First-principles data

When indium(II) sulfide (InS) (space group P6̄m2, no. 187) ((0001) in-plane biaxial strain of -1.5%) is calculated with PBE+D3(BJ), the energy relative to the unstrained cell is 4.030 meV/atom and the mean in-plane stress, positive in tension is -1.466 GPa. We ran MACE-MPA-0 (machine-learned potential) on Zn2SnSiO6 (space group R3) (-2.4% biaxial strain in the (0001) plane) and found that its energy relative to the unstrained cell is 15.34 meV/atom and its mean in-plane stress, positive in tension is -9.859 GPa. We ran GGA-PBE on ordered GaSb₀.₅As₀.₅ (space group Pmm2, no. 25) ((001) in-plane biaxial strain of +1%) and found that its energy relative to the unstrained cell is 1.331 meV/atom and its mean in-plane stress, positive in tension is 0.865 GPa. We ran PET-OMAD-S (machine-learned potential) on Zr2Ga3Al3 (space group I-4m2) (-1.6% biaxial strain in the (001) plane) and found that its energy relative to the unstrained cell is 5.661 meV/atom and its mean in-plane stress, positive in tension is -3.497 GPa. We ran GGA-PBE on ordered Ge₀.₈₇₅Sn₀.₁₂₅ (space group P3m1, no. 156) ((0001) in-plane biaxial strain of +3%) (remark: doubtful) and found that its energy relative to the unstrained cell is 17.22 meV/atom. We ran PET-OMat-S (machine-learned potential) on CNNb₂ (space group Imma, no. 74) (under uniaxial strain of +0.5% in the [100] direction) and found that its energy relative to the unstrained cell is 0.470 meV/atom and its uniaxial stress, positive in tension is 2.598 GPa. When As₃GaIn₃P (space group R3m, no. 160) (under uniaxial strain of -1.5% in the [112̄0] direction) is calculated with PET-OMAD-S+D3(BJ) (machine-learned potential), the energy relative to the unstrained cell is 1.435 meV/atom and the uniaxial stress, positive in tension is -1.163 GPa. We ran PET-OMat-S (machine-learned potential) on As₂GaIn₂Sb (space group Cm, no. 8) (+1.6% equibiaxial strain in (100), other strain components zero) and found that its energy relative to the unstrained cell is 5.100 meV/atom and its mean in-plane stress, positive in tension is 1.654 GPa. We ran DFT-LDA on zinc-blende SiGe (space group F-43m) (+1% biaxial strain in the (001) plane, other dimensions held) and found that its energy relative to the unstrained cell is 2.548 meV/atom and its mean in-plane stress, positive in tension is 1.912 GPa. When SnSi4C5 (space group I-4m2) (+1.12% shear strain between [110] and [001]) is calculated with MACE-MPA-0+D3(BJ) (machine-learned potential), the energy relative to the unstrained cell is 0.728 meV/atom and the shear stress is 1.839 GPa. When hexagonal lanthanum oxysulphide (under uniaxial strain of +1.2% in the [0001] direction) is calculated with MACE-MPA-0 (machine-learned potential), the energy relative to the unstrained cell is 1.111 meV/atom and the uniaxial stress, positive in tension is 1.497 GPa. We ran rigid-ion Morse (force field) on ScAlO3 (space group R3c) (+3.6% uniaxial strain along [11-20]) and found that its energy relative to the unstrained cell is 12.27 meV/atom and its uniaxial stress, positive in tension is 10.95 GPa. When ordered Sn₀.₂Ge₀.₄Si₀.₄ (space group Cm, no. 8) (+1.5% equibiaxial strain in (001), other strain components zero) is calculated with GFN1-xTB (tight binding), the energy relative to the unstrained cell is 5.545 meV/atom and the mean in-plane stress, positive in tension is 2.314 GPa. When stannic sulfide (SnS₂) (space group Fd3̄m, no. 227) (+2.25% equibiaxial strain in (001), other strain components zero) is calculated with PET-OMat-S (machine-learned potential), the energy relative to the unstrained cell is 6.232 meV/atom and the mean in-plane stress, positive in tension is 1.706 GPa. We ran r²SCAN on an ultrathin sheet of Bi₃SbTe₆ (+0.5% uniaxial strain along the shortest lattice vector) and found that its energy relative to the unstrained cell is 0.078 meV/atom and its uniaxial stress, positive in tension is 0.206 N/m. We ran GGA-PBEsol on ilmenite cadmium metastannate ((101̄0) in-plane biaxial strain of +2%) and found that its energy relative to the unstrained cell is 6.008 meV/atom and its mean in-plane stress, positive in tension is 3.831 GPa. We ran GFN1-xTB (tight binding) on an ultrathin sheet of tungsten(IV) sulfide (WS₂) (+2% in-plane biaxial strain) and found that its energy relative to the unstrained cell is 9.266 meV/atom and its mean in-plane stress, positive in tension is 2.083 N/m. When zinc-blende BP (space group F-43m) (-3% uniaxial strain along [110], other dimensions held) is calculated with PBE+D3 (remark: doubtful), the energy relative to the unstrained cell is 13.84 meV/atom and the uniaxial stress, positive in tension is -13.16 GPa. When strontium gallium tantalate (Sr₂GaTaO₆) (space group I4/m, no. 87) (ε = -3% along [001], all other strain components zero) is calculated with GGA-PBE, the energy relative to the unstrained cell is 10.38 meV/atom and the uniaxial stress, positive in tension is -9.336 GPa. When cubic perovskite lanthanum aluminium oxide ((001) in-plane biaxial strain of -0.5%) is calculated with PBE+D3(BJ), the energy relative to the unstrained cell is 0.730 meV/atom and the mean in-plane stress, positive in tension is -1.990 GPa. When cubic caesium hexafluoroaluminate (under uniaxial strain of +1% in the [110] direction) is calculated with GGA-PBEsol, the energy relative to the unstrained cell is 0.125 meV/atom and the uniaxial stress, positive in tension is 0.129 GPa. We ran GGA-PBEsol on InN₄ScY₂ (space group I4/mmm, no. 139) ((110) in-plane biaxial strain of +2%) and found that its energy relative to the unstrained cell is 12.12 meV/atom and its mean in-plane stress, positive in tension is 7.075 GPa. When NbO₆RuSr₂ (space group I4/m, no. 87) (ε = -3% along [110], all other strain components zero) is calculated with MACE-MPA-0 (machine-learned potential), the energy relative to the unstrained cell is 9.409 meV/atom and the uniaxial stress, positive in tension is -8.175 GPa. When Cl₆Cs₂LiSc (space group R3̄m, no. 166) (+3.6% equibiaxial strain in (101̄0), other strain components zero) is calculated with PET-MAD-S 1.6 (machine-learned potential), the energy relative to the unstrained cell is 9.600 meV/atom and the mean in-plane stress, positive in tension is 1.375 GPa.